Computed values

Task: estimate the r2SCAN with semicore states result for a Zn atom (bonded to 4 O at 1.90 to 2.16 Å) in amorphous In-Zn-O with In:Zn = 1:2 (defect-free, quenched sample 6) (remark: such values missed their lab check; a learned potential made the glass).
Answer: nuclear quadrupole coupling constant C_Q of ⁶⁷Zn -31.0 MHz

Q: What does HSE06 on r2SCAN geometries give for a Zn atom (bonded to 4 O; 3.75 Å from the defect) at two interstitial H from a split H2 (charge 0; as one H on metal and a hydroxyl; the metals nearest to either H are Zn at 1.7 Å, In at 2.1 Å, In at 2.6 Å, In at 2.8 Å and In at 2.9 Å) in amorphous In-Zn-O with In:Zn = 2:1 (remark: such values missed their lab check; a learned potential made the glass)?
A: The nuclear quadrupole coupling constant C_Q of ⁶⁷Zn is 21.3 MHz.

Task: estimate the HSE06 on r2SCAN geometries result for a Zn atom (neighbours O at 2.02, 2.06, 2.08 and 2.18 Å; H at 1.69 Å; nearest metal In at 3.21 Å; 1.69 Å from the defect) at an O vacancy holding one H (charge -1; as H on metal; the missing O was bonded to 1 In, 1 Ga and 1 Zn; nearest metals In at 1.8 Å, Zn at 2.1 Å, Ga at 2.3 Å, In at 3.2 Å and In at 3.3 Å) in amorphous phase of In-Ga-Zn-O with 2:3:1 cation stoichiometry (remark: such values missed their lab check; a learned potential made the glass; it may ionize in a larger cell; metals trap two of the electrons, and in HSE06 such forms are almost never as stable as charge +1; includes a lasting rearrangement of the glass; the sign means little, as η is near 1).
Answer: nuclear quadrupole coupling constant C_Q of ⁶⁷Zn 18.1 MHz and η (EFG) 0.99

Q: What does LAK on r2SCAN geometries give for a Zn atom (bonded to 4 O; to 5 O without the defect; 3.22 Å from the defect) at an O vacancy holding two H (charge 0; as two H on metals; the missing O was bonded to 4 Zn; nearest metals Zn at 1.6 Å, Zn at 2.1 Å, Zn at 2.1 Å, Zn at 2.7 Å and Zn at 3.5 Å) in amorphous Ga-Zn oxide (Ga:Zn = 1:5) (remark: such values missed their lab check; a learned potential made the glass; includes a lasting rearrangement of the glass)?
A: The nuclear quadrupole coupling constant C_Q of ⁶⁷Zn is -31.8 MHz.

Task: estimate the LAK on r2SCAN geometries result for a Zn atom (bonded to 4 O; 2.43 Å from the defect) at interstitial H (charge -1; as a hydroxyl; nearest metals Zn at 2.2 Å, Zn at 2.4 Å, Zn at 2.4 Å, Zn at 2.5 Å and Zn at 2.6 Å) in amorphous Ga-Zn-O with Ga:Zn = 1:2 (remark: such values missed their lab check; a learned potential made the glass; metals trap two of the electrons, and in HSE06 such forms are almost never as stable as charge +1; includes a lasting rearrangement of the glass; the sign means little, as η is near 1).
Answer: nuclear quadrupole coupling constant C_Q of ⁶⁷Zn 24.8 MHz

Q: What does r2SCAN with semicore states give for a Zn atom (bonded to 5 O at 2.00 to 2.24 Å) in a-InGaZnO4 (cooling rate 3 K/ps) (defect-free, quenched sample 6) (remark: such values missed their lab check; a learned potential made the glass)?
A: The nuclear quadrupole coupling constant C_Q of ⁶⁷Zn is -11.7 MHz.

Task: estimate the r²SCAN result for a Zn atom (bonded to 4 O; 3.98 Å from the defect) at interstitial H (charge +1; as a hydroxyl; nearest metals Ga at 2.4 Å, Ga at 2.5 Å, Zn at 2.6 Å, Zn at 2.7 Å and Ga at 2.9 Å) in amorphous phase of In-Ga-Zn-O with 1:3:6 cation stoichiometry (remark: such values missed their lab check; a learned potential made the glass).
Answer: nuclear quadrupole coupling constant C_Q of ⁶⁷Zn 27.3 MHz and η (EFG) 0.26

Task: estimate the r²SCAN result for a Zn atom (with a share of the trapped electrons; neighbours O at 1.90, 2.01 and 2.10 Å; nearest metal Zn at 2.49 Å; 4.36 Å from the defect) at interstitial H (charge -1; as a hydroxyl; nearest metals Zn at 2.2 Å, Zn at 2.4 Å, Zn at 2.5 Å, Zn at 2.5 Å and Zn at 2.6 Å) in amorphous In-Zn-O with In:Zn = 1:3 (remark: such values missed their lab check; a learned potential made the glass; it may ionize in a larger cell; metals trap two of the electrons, and in HSE06 such forms are almost never as stable as charge +1).
Answer: nuclear quadrupole coupling constant C_Q of ⁶⁷Zn 21.0 MHz and η (EFG) 0.70

Task: estimate the LAK on r2SCAN geometries result for a Zn atom (bonded to 5 O; 3.80 Å from the defect) at interstitial H (charge -1; as a hydroxyl; nearest metals Zn at 2.5 Å, Zn at 2.5 Å, Zn at 2.5 Å, Zn at 2.8 Å and Ga at 3.2 Å) in amorphous In-Ga-Zn oxide (In:Ga:Zn = 1:1:4) (remark: such values missed their lab check; a learned potential made the glass; it may ionize in a larger cell; metals trap two of the electrons, and in HSE06 such forms are almost never as stable as charge +1).
Answer: nuclear quadrupole coupling constant C_Q of ⁶⁷Zn 18.1 MHz

Q: What does r²SCAN give for a Zn atom (with a share of the trapped electrons; neighbours O at 1.94, 2.00 and 2.19 Å; nearest metal Ga at 2.53 Å; 1.48 Å from the defect) at an O vacancy (charge 0; the missing O was bonded to 1 In, 1 Ga and 1 Zn; nearest metals Zn at 1.5 Å, Ga at 1.7 Å, In at 2.5 Å, In at 3.1 Å and Ga at 3.4 Å) in amorphous In-Ga-Zn oxide (In:Ga:Zn = 3:2:1) (remark: such values missed their lab check; a learned potential made the glass)?
A: The nuclear quadrupole coupling constant C_Q of ⁶⁷Zn is 24.3 MHz and the η (EFG) is 0.72.

Task: estimate the r²SCAN result for a Zn atom (bonded to 4 O; 3.19 Å from the defect) at two interstitial H from a split H2 (charge 0; as one H on metal and a hydroxyl; the metals nearest to either H are Zn at 1.6 Å, Zn at 2.4 Å, Zn at 2.5 Å, In at 2.6 Å and In at 2.7 Å) in amorphous In-Zn-O with In:Zn = 1:5 (remark: such values missed their lab check; a learned potential made the glass; includes a lasting rearrangement of the glass).
Answer: nuclear quadrupole coupling constant C_Q of ⁶⁷Zn -26.9 MHz and η (EFG) 0.44

Q: What does HSE06 on r2SCAN geometries give for a Zn atom (bonded to 4 O; 2.78 Å from the defect) at an O vacancy holding one H (charge +1; as H on metal; the missing O was bonded to 3 Ga; nearest metals Ga at 1.8 Å, Ga at 1.8 Å, Ga at 2.0 Å, Zn at 2.9 Å and Ga at 3.0 Å) in amorphous Ga-Zn-O with Ga:Zn = 5:1 (remark: such values missed their lab check; a learned potential made the glass; the sign means little, as η is near 1)?
A: The nuclear quadrupole coupling constant C_Q of ⁶⁷Zn is -12.3 MHz.

Q: What does LAK on r2SCAN geometries give for a Zn atom (bonded to 4 O; 2.81 Å from the defect) at interstitial H (charge -1; as a hydroxyl; nearest metals Zn at 2.4 Å, Zn at 2.4 Å, Zn at 2.5 Å, Zn at 2.8 Å and In at 2.9 Å) in amorphous phase of In-Ga-Zn-O with 1:1:2 cation stoichiometry (remark: such values missed their lab check; a learned potential made the glass; it may ionize in a larger cell; metals trap two of the electrons, and in HSE06 such forms are almost never as stable as charge +1; includes a lasting rearrangement of the glass; the sign means little, as η is near 1)?
A: The nuclear quadrupole coupling constant C_Q of ⁶⁷Zn is -11.5 MHz.

Q: What does HSE06 on r2SCAN geometries give for a Zn atom (bonded to 5 O; 3.46 Å from the defect) at interstitial H (charge -1; as a hydroxyl; nearest metals Ga at 2.4 Å, In at 2.5 Å, Ga at 2.5 Å, Zn at 2.6 Å and Zn at 2.6 Å) in amorphous phase of In-Ga-Zn-O with 5:1:6 cation stoichiometry (remark: such values missed their lab check; a learned potential made the glass; it may ionize in a larger cell; metals trap two of the electrons, and in HSE06 such forms are almost never as stable as charge +1; includes a lasting rearrangement of the glass)?
A: The nuclear quadrupole coupling constant C_Q of ⁶⁷Zn is -27.3 MHz.

Q: What does r²SCAN give for a Zn atom (with a share of the trapped electrons; neighbours O at 1.93, 1.98 and 2.05 Å; nearest metal In at 2.56 Å; 2.19 Å from the defect) at an O vacancy holding one H (charge -1; as H on metal; the missing O was bonded to 2 In, 1 Ga and 1 Zn; nearest metals Ga at 2.1 Å, In at 2.2 Å, Zn at 2.2 Å, In at 2.4 Å and Zn at 3.2 Å) in amorphous phase of In-Ga-Zn-O with 1:3:2 cation stoichiometry (remark: such values missed their lab check; a learned potential made the glass; it may ionize in a larger cell; metals trap two of the electrons, and in HSE06 such forms are almost never as stable as charge +1)?
A: The nuclear quadrupole coupling constant C_Q of ⁶⁷Zn is 15.3 MHz and the η (EFG) is 0.44.

Q: What does LAK on r2SCAN geometries give for a Zn atom (bonded to 4 O; 3.68 Å from the defect) at interstitial H (charge +1; as a hydroxyl; nearest metals Zn at 2.3 Å, Ga at 2.4 Å, Zn at 2.5 Å, Ga at 2.7 Å and Ga at 3.2 Å) in amorphous Ga-Zn-O with Ga:Zn = 2:1 (remark: such values missed their lab check; a learned potential made the glass; includes a lasting rearrangement of the glass)?
A: The nuclear quadrupole coupling constant C_Q of ⁶⁷Zn is 18.9 MHz.